Calculated properties

* KSb2 [C2/m]: r2SCAN+rVV10 average self-force constant of K 24 N/m, average self-force constant of Sb 86 N/m
* FeGeO3 clinopyroxene [C2/c]: r2SCAN+U average self-force constant of Fe 159 N/m, average self-force constant of Ge 561 N/m, average self-force constant of O 252 N/m
* CsLuSe2 [R-3m]: r2SCAN+rVV10 average self-force constant of Cs 35 N/m, average self-force constant of Lu 117 N/m, average self-force constant of Se 92 N/m
* trigonal NaMn(SCN)3·3H2O [P-3]: r2SCAN+rVV10 average self-force constant of S 226 N/m